[r²SCAN+rVV10] Ni3GeSi2 (P21/m), (001) surface, 7.9 Å film: electron work function = 4.72 eV